DFT results

With DFT (PBEsol), we obtain for the Cd_Ag defect in Pt2AuAg3 (P-3m1, #164) (site fraction 1/18) a mean density of states in a window of roughly ±0.4 eV centred on E_F of 0.391 states/eV per atom. With PBEsol+D3(BJ), we obtain for the La_Ba defect in BaCuGe3 (I4mm, #107) (site fraction 1/5) a mean density of states in a window of roughly ±0.4 eV centred on E_F of 0.294 states/eV per atom. With vdW-DF, we obtain for K2InTiCl6 (R-3, #148) a mean density of states in a window of roughly ±0.4 eV centred on E_F of 0.415 states/eV per atom, a spin polarisation of the electronic states near the Fermi level of 99.66 % and a maximum atom-resolved spin moment of 0.942 Bohr magnetons. With HSE06 hybrid DFT, we obtain for the Hf_Ti defect (next to 2 As, 3 Ga and 10 Ti) in Ti10Ga3As3 (P-62m, #189) (site fraction 1/20) a mean density of states in a window of roughly ±0.4 eV centred on E_F of 0.438 states/eV per atom. Calculations on the V_Pt[0] defect (11-fold site) in Pt2Zn3Sn2 (P63/mmc, #194) (42 atoms per supercell) with WC yield a mean density of states in a window of roughly ±0.4 eV centred on E_F of 0.279 states/eV per atom. With HSE12, we obtain for Co2Ni2Ge3Si5 (Cm, #8) a mean density of states in a window of roughly ±0.4 eV centred on E_F of 0.149 states/eV per atom. With BEEF-vdW, we obtain for the Bi_Sb[0] defect in Sc2SbBi (R-3m, #166) (28 atoms per supercell) a mean density of states in a window of roughly ±0.4 eV centred on E_F of 0.223 states/eV per atom. Calculations on Sc substituting for Pt in L12 TiPt3 (Pm-3m) (3.7% Sc) with DFT (PBEsol) yield a mean density of states in a window of roughly ±0.4 eV centred on E_F of 0.726 states/eV per atom.